First-principles data

N_O in amorphous In-Ga-Zn-O (In:Ga:Zn = 2:1:2), first coordination shell of the O site before defect formation: Zn 1.88 Å, Ga 2.07 Å, In 2.16 Å, In 2.34 Å
functional: DFT-HSE06
remark: a learned potential made the glass; not checked against measurements, and a related check on crystals missed; one site in one model
transition level above valence band (+1/-1): 1.54 eV

MoOI<sub>3</sub> on Si-precovered Mo(110) (14.3 Si/nm²), lateral cell area: 1.12 nm²
functional: rev-vdW-DF2
remark: this method missed its lab check on clean surfaces
adsorption energy (negative if bound): -3.16 eV

bare W(110), tetrakis(ethylmethylamido)hafnium adsorbed on a full inhibitor layer of aniline (bound by aniline → C6H6N* + ½ H2; 2.0 per nm²), less one molecule per cell,, 1.48 nm² cell
functional: r²SCAN+rVV10
shortest distance from the molecule's N to the surface's W: 2.31 Å
shortest distance from the molecule's Hf to the surface's W: 3.05 Å
height of the precursor's Hf above the undisturbed layer's top heavy atom: 0.5 Å
net Bader charge of the adsorbed molecule: -0.28 e

wurtzite GaN [P63mc], Sc on Ga's site next to a vacancy of Ga, net spin 1 μB at charge -2 and 0 μB at charge -3
functional: DD-r²SCAN + one-dimensional multiphonon theory with HSE06 coupling
remark: such values missed their lab check badly, and real capture can be far faster
direct multiphonon capture cross-section at 300 K (electron capture at charge -2): 7.7e-21 cm²

Al(EtCp)Cl2 adsorbed on Al/Ni-terminated NiAl(110)
functional: r²SCAN+rVV10//rev-vdW-DF2
remark: the same calculation in rev-vdW-DF2 missed its lab check
adsorption energy (negative if bound): -1.76 eV
formation energy (against Al(s), CH4(g), HCl(g) and H2(g)): 3.69 eV

Hf-substituted rutile TiO<sub>2</sub> (1 Hf_Ti per 8-f.u. cell), stress-free, space group C2/m, the ideal rutile cell's axes a ≤ b
functional: DFT-PBEsol
remark: the same calculation in PBEsol on the r2SCAN+rVV10 structure missed its lab check
optical permittivity along a: 6.69
optical permittivity along b: 6.69
optical permittivity along c: 8.05

Si<sub>0.5</sub>Ge<sub>0.5</sub>(001)-(2×1) at the Si in-plane lattice parameter (ε = −2.0%), otherwise clean, reaction BH* → B* + H* (decomposition of an adsorbed fragment; the group's H moves to a surface Si atom that is two bonds from its site) bridging the two atoms of one dimer (Si and Si), lateral cell area of 2.36 nm²
functional: RPBE//r²SCAN+rVV10
remark: not checked against measurements; one random arrangement of the alloy
reaction energy: 0.66 eV
reaction energy (to the product, at the best site found): 0.46 eV

wurtzite-type Al<sub>0.67</sub>Sc<sub>0.33</sub>N(0001) capacitor with Ti-terminated TiN(111) electrodes at zero bias, 8 cation planes thick, ordered alloy with zigzag chains of the rarer cation, rock-salt TiN strained to fit the film, single domain, with 1/3 N added for each outermost cation at its top interface, polarized toward the top interface, planes counted from the interface that the polarization points away from
functional: r²SCAN+rVV10
remark: not checked against measurements; the electrode is strained by up to 5.6%
mean cation Bader charge in cation plane 7: 2.23 e
mean cation Bader charge in cation plane 8: 2.03 e

vacuum-separated ZrO<sub>2</sub> (001) slab containing 6 cation planes and constructed from the non-centrosymmetric orthorhombic structure (space group Pca2_1), polar axis c, in-plane lattice relaxed, with areas as cut, with 1 × (OH⁻ added on the positive face and H⁺ added on the negative face) per 27 Å² cell
functional: one-shot HSE06 on r²SCAN+rVV10 orbitals and geometries
remark: not checked against measurements; sensitive to the arrangement of H; the k-mesh can miss a band edge
electron affinity (from the bulk band edge, polarization's positive face): 1.85 eV
electron affinity (from the bulk band edge, polarization's negative face): 1.84 eV

amorphous In-Ga-Zn oxide (In:Ga:Zn = 1:1:4), O atom (bonded to 1 In and 3 Zn; 3.99 Å from the defect) at interstitial H (charge -1; as H on metal; nearest metals Zn at 1.7 Å, In at 1.9 Å, Zn at 2.5 Å, In at 2.9 Å and Zn at 3.2 Å)
functional: HSE06 on r²SCAN geometries
remark: such values missed their lab check; a learned potential made the glass; usually not the lowest form at this charge
quadrupole coupling C_Q of ¹⁷O: -1.03 MHz

a-SiO<sub>2</sub> (4.1 OH/nm²), H2O adsorbed on a full inhibitor layer of (dimethylamino)trimethylsilane (bound by SiMe3(NMe2) + H* → SiC3H9* + C2H7N; 2.8 per nm²), slab cell with a surface area of 1.45 nm²
functional: transition-state theory on rev-vdW-DF2//r²SCAN+rVV10
remark: r2SCAN+rVV10 missed its lab check on layers' densities and losses; one patch of a glass that a learned potential made; the slab has a lower form
Arrhenius activation energy of molecular desorption (250 °C): 0.38 eV
log10 of the rate constant of molecular desorption in s⁻¹ (150 °C): 10.8
log10 of the rate constant of molecular desorption in s⁻¹ (250 °C): 11.7
log10 of the rate constant of molecular desorption in s⁻¹ (350 °C): 12.3
log10 of the rate constant of molecular desorption in s⁻¹ (450 °C): 12.6

B3 AlSb, interstitial W atom (W<sub>i</sub>), Δμ<sub>i</sub> = 0 for all elements, relative to the elemental phases
functional: r²SCAN+rVV10 with HSE06 band edges
remark: a lower state may be missing; not checked against measurements
formation energy with Fermi level in mid gap: 4.05 eV
most stable charge with Fermi level in mid gap: 0.00 e

the reactant complex of the gas-phase ligand exchange MoH2Cp2 + Al(CH3)3 → MoH2(CH3)Cp + Al(CH3)2Cp, singlet
functional: r²SCAN-D4//ωB97X-D3(BJ)
remark: not checked against measurements
enthalpy at 298 K relative to the separated reactants: -69.7 kJ/mol

O6 Pb2 Ti1 Zr1 [R3m, rhombohedral], Zn-on-Pb substitution (ZnPb), 3a site, CN = 9 (O), d<sub>avg</sub> = 2.77 Å
functional: DFT-r2SCAN
remark: this charge state isn't settled
Bader charge of the Zn atom (defect charge +2): 1.35 e
Bader charge of the Zn atom (defect charge 0): 1.30 e
Bader charge of the Zn atom (defect charge -2): 0.15 e

hydroxylated monoclinic HfO<sub>2</sub> (-111) facet with 2.3 terminal OH and 2.3 μ-OH groups per nm², C atom (in C8H20HfN2; bonded to 2 H, N and C; one of 4 alike) of the adsorbed product of the step O-H* + O-Hf(NEt2)3* → (O)2Hf(NEt2)2* + HNEt2 (earlier: Hf(NEt2)4 binds at O-H and loses NEt2 as HNEt2), at a coverage of 0.76/nm²
functional: HSE06 ΔSCF on r²SCAN+rVV10 geometries
remark: not checked against measurements; the product may have lower forms
core-level C 1s binding-energy shift (relative to C bonded to 2 H, N and C in gaseous Hf(NEt2)4): -0.49 eV

ruthenium in place of an zirconium atom in amorphous ZrB<sub>2</sub>, unweighted average over sites
functional: RPBE on r²SCAN geometries
remark: not checked against measurements; a learned potential made the glass
substitution energy (against bulk Ru and bulk Zr): 1.38 eV

Co(CO)<sub>3</sub>(NO)/c-TaN(100), clean surface, distorted, adsorbed as the whole molecule, 0.65 per square nanometre
functional: r²SCAN+rVV10
remark: a lower magnetic state wasn't used; distant slab atoms move, so it may depend on the cell's size; the thin slab distorts; the surface is metastable, as it has a lower form
shortest bond from adsorbate C to surface Ta: 2.20 Å
shortest bond from adsorbate O to surface Ta: 1.92 Å
shortest bond from adsorbate N to surface Ta: 1.93 Å
largest change in N-O bond length on adsorption: 0.322 Å
largest change in Co-N bond length on adsorption: 0.294 Å
largest change in C-O bond length on adsorption: 0.118 Å

amorphous Si<sub>2</sub>N<sub>2</sub>O (1.7 NH<sub>2</sub>/nm², 3.4 OH/nm², 3.4 NH/nm²), reaction O-H* + Si2H6 → O-SiH3* + SiH4, surface cell area 1.18 nm², p = 10 Pa
functional: transition-state theory on r²SCAN+rVV10
remark: this method missed its lab check on sticking probabilities; its edge-sharing tetrahedra may be unusually reactive; one patch of a glass that a learned potential made; the slab has a lower form; with estimated vibrations
log10 of the prefactor of the reaction from the adsorbed state in s⁻¹ (250 °C): 11.5
log10 of the rate constant of the reaction from the adsorbed state in s⁻¹ (250 °C): -3.7

Al [Fm-3m, cubic], S substituting for Al in an off-center position
functional: DFT-r2SCAN
relaxation volume (216-site supercell): 7.7 Å³
distance from the defect atom to the nearest Al atom: 2.38 Å
displacement of the S defect atom from the center of its site: 0.76 Å

low-density amorphous structure of InGaZnO<sub>4</sub> at 5.53 grams per cubic centimetre, In atom (neighbours O at 2.05, 2.13, 2.16, 2.17 and 2.31 Å; nearest metal Ga at 3.10 Å; 2.26 Å from the defect) at an O vacancy (charge +2; the missing O was bonded to 2 In and 2 Ga; nearest metals In at 2.3 Å, Ga at 2.5 Å, In at 2.6 Å, Ga at 3.0 Å and Ga at 3.3 Å)
functional: LAK on r²SCAN geometries
remark: such values missed their lab check, which had only other elements; a learned potential made the glass
quadrupole coupling C_Q of ¹¹⁵In: 264 MHz
field-gradient asymmetry η: 0.31

bare RuAl (110) substrate, surface Ru atom (bonded to 6 Al and 4 Ru, and to C and Si of the adsorbate; 0.3 Å above the adsorbate-free surface's top heavy atom) beside reacted SiMe3(NHSiMe3) (split into C5H16NSi2 (on Ru) and CH3 (on Ru)), at a coverage of 1.00/nm²
functional: PBEsol ΔSCF on r²SCAN+rVV10 geometries
remark: its lab check passed, but had no case like this; its calibration, in a metal, may not carry over; other products may be lower
core-level Ru 3d5/2 binding energy (from the Fermi level, calibrated to one measured line): 279.05 eV

wurtzite AlN [P6<sub>3</sub>mc, hexagonal], Ag-on-Al substitution (AgAl), Δμ<sub>i</sub> = 0 for all elements, relative to the elemental phases
functional: r²SCAN with HSE06 band edges
remark: not converged with the cell's size; not checked against measurements
formation energy with Fermi level in mid gap: 7.39 eV
most stable charge with Fermi level in mid gap: -2 e

amorphous InGaZnO_x (In/Ga/Zn molar ratio 3/1/2), O atom (bonded to 3 In and 1 Zn; 3.73 Å from the defect) at interstitial H (charge +1; as a hydroxyl; nearest metals Zn at 2.3 Å, Zn at 2.3 Å, In at 2.6 Å, In at 2.9 Å and In at 3.0 Å)
functional: LAK on r²SCAN geometries
remark: such values missed their lab check; a learned potential made the glass
quadrupole coupling C_Q of ¹⁷O: -2.59 MHz

Si<sub>40</sub>C<sub>44</sub>H<sub>60</sub> model of a-SiC:H at 42 at% H, one Kr atom
functional: transition-state theory on PBE0-D3(BJ) on r²SCAN+rVV10 geometries
remark: not checked against measurements; the glass is a bond-switching model; uncertain by an order of magnitude or more; a real film may be far more permeable
log10 of the permeability in mol/(m s Pa) (dilute gas, 25 °C, median over 5 cells): -58.7
log10 of the permeability in mol/(m s Pa) (dilute gas, 200 °C, median over 5 cells): -42.3
log10 of the permeability in mol/(m s Pa) (dilute gas, 400 °C, median over 5 cells): -34.0

one molybdenum atom on an unsupported InSe monolayer with one selenium vacancy on the upper side
functional: RPBE on r²SCAN+rVV10 geometries
remark: not checked against measurements; the highest hop lies on one face, not in the crossing; leaving the opening costs more
barrier to pass through the sheet from its deepest site: 3.00 eV

a single Ir adatom on Ta(100)
functional: r²SCAN+rVV10
distance to the nearest Ta atom (at the easiest hop's saddle): 2.41 Å
height above the clean surface's outermost atom (at the easiest hop's saddle): 1.95 Å
Bader charge (at the easiest hop's saddle): -1.10 e
magnitude of its Hirshfeld spin moment (at the easiest hop's saddle): 0.00 μB

gas-phase electron-impact dissociative ionization WOCl<sub>4</sub>(AsH<sub>3</sub>) + e⁻ → Cl⁺ + WOCl<sub>3</sub>(AsH<sub>3</sub>) + 2e⁻
functional: B2GP-PLYP-D3(BJ)//ωB97X-D3(BJ)
remark: not checked against measurements
thermochemical threshold energy at 0 K: 15.57 eV

Al–Cu pair (neutral atoms, isolated), lowest-energy electronic state found
functional: scalar-relativistic r²SCAN
highest occupied orbital energy (1.8 Å apart): -4.44 eV
highest occupied orbital energy (2 Å apart): -4.53 eV

Al(CH<sub>3</sub>)<sub>3</sub>F_ads + RhF<sub>5</sub>_ads → Al(CH<sub>3</sub>)<sub>2</sub>F_ads + Rh(CH<sub>3</sub>)F<sub>5</sub>_ads over Rh(111)
functional: rev-vdW-DF2
remark: this method missed its lab check; a bond is so stretched that an adsorbate may be little more than its pieces; a pose with a barely broken bond is lower; only an estimate, as no saddle converged; further bonds break past the saddle
activation barrier from the separately adsorbed reactants: 0.50 eV

layer of atomic O on the Si-terminated CoSi2(111) surface, 10.1 oxygen atoms per square nanometer
functional: RPBE on rescaled rev-vdW-DF2 geometries
remark: the same calculation in rev-vdW-DF2 missed its lab check on pure metals; the thin clean slab is slightly more stable with its upper planes slid; the layer reconstructs the surface, and other reconstructions may be lower; metastable, as a structure with a displaced host atom lies lower
mean adsorption energy per O atom (O taken from gaseous H2O minus H2, negative if exothermic): -0.35 eV

the aqueous cleavage of the Si-C bond of SiF3-CH3 (a cluster model of a low-k organosilicate) by F⁻, 4 further explicit waters, etchant at 1 mol/L, associative path
functional: PBE0-D3(BJ)/SMD//B3LYP-D4
remark: this method missed its lab check
Gibbs energy barrier at 25 °C (largest rise from the reactants or any minimum reached first): 119.9 kJ/mol
log10 of the Eyring rate per bond in s⁻¹ (25 °C, 1 mol/L of etchant): -8.2

a-TiO<sub>2</sub> (4.1 OH/nm²), reaction O-H* + MoO2Cl2 → O-MoO2Cl* + HCl at a full inhibitor layer of 3-hexyne (bound by hexyne + H* → C6H11*; 2.7 per nm²), less one molecule per cell,, surface cell area 1.46 nm², p = 10 Pa
functional: transition-state theory on HSE06-D3(BJ)//r²SCAN+rVV10
remark: not checked against measurements; an unconfirmed saddle; one patch of a glass that a learned potential made; the separated products may be too high; with estimated vibrations
log10 of the net rate per site in s⁻¹, ignoring competing reactions (250 °C): 4.2
log10 of the net rate per site in s⁻¹, ignoring competing reactions (400 °C): 4.2
log10 of the net rate per site in s⁻¹, ignoring competing reactions (550 °C): 4.1